DFT results

Crystal & System & Theory & Remark & Result \\
\hline
gaseous ReCp(CO)3 & - & PBE0-D3(BJ) & - & dipole moment 4.77 D; highest occupied molecular orbital (HOMO) energy -6.83 eV; calculated ε$_{LUMO}$ − ε$_{HOMO}$ 6.17 eV; ZPE 292.1 kJ mol⁻¹; standard entropy S° at 298 K 446 J/(mol K); harmonic wavenumber of the strongest infrared band 2047 cm⁻¹ \\
gaseous CuC3F5O2, the monomer of Cu4(C3F5O2)4 (C3F5O2 has SMILES O=C([O-])C(F)(F)C(F)(F)F) & from the crystal with space group P-1, 2 formula units per primitive cell, an ordered model of a disordered crystal & rev-vdW-DF2 & the crystal's bond lengths may be wrong, to judge by measurements & dipole moment 4.79 D; lowest harmonic frequency ω$_{min}$ 12 cm⁻¹ \\
gaseous La(NH2) & name: amidolanthanum & ωB97M-V without VV10//ωB97X-D3(BJ) & - & dipole moment 0.08 D \\
gaseous Cu(iPr-fmd)2 & iPr-fmd: N,N'-diisopropylformamidinato & PBE0-D3(BJ) & - & dipole moment 0.00 D; highest occupied molecular orbital (HOMO) energy -5.54 eV; calculated ε$_{LUMO}$ − ε$_{HOMO}$ 3.86 eV; ZPE 1135.5 kJ mol⁻¹; standard entropy S° at 298 K 689 J/(mol K); harmonic wavenumber of the strongest infrared band 1660 cm⁻¹ \\
single gas-phase pair of neutral F and Ne atoms & lowest state identified, negative values mean the neon end is negative & scalar-relativistic r²SCAN & - & net electric dipole at a pair distance of 2.2 Å 0.20 D; net electric dipole at a pair distance of 2.4 Å 0.11 D \\
single gas-phase pair of neutral Co and I atoms & lowest state identified, negative values mean the iodine end is negative & scalar-relativistic r²SCAN & - & net electric dipole at a pair distance of 2.2 Å -3.64 D \\
single gas-phase pair of neutral Sr and Re atoms & lowest state identified, negative values mean the rhenium end is negative & scalar-relativistic r²SCAN & - & net electric dipole at a pair distance of 1.4 Å -0.50 D; net electric dipole at a pair distance of 1.5 Å -1.06 D; net electric dipole at a pair distance of 1.6 Å -1.74 D; net electric dipole at a pair distance of 1.8 Å -3.32 D; net electric dipole at a pair distance of 2 Å -5.80 D; net electric dipole at a pair distance of 2.2 Å -5.98 D \\
gaseous InMe3(C2H4) & - & PBE0-D3(BJ) & - & dipole moment 1.63 D; highest occupied molecular orbital (HOMO) energy -6.77 eV; calculated ε$_{LUMO}$ − ε$_{HOMO}$ 5.95 eV; ZPE 416.1 kJ mol⁻¹; standard entropy S° at 298 K 475 J/(mol K); harmonic wavenumber of the strongest infrared band 1007 cm⁻¹ \\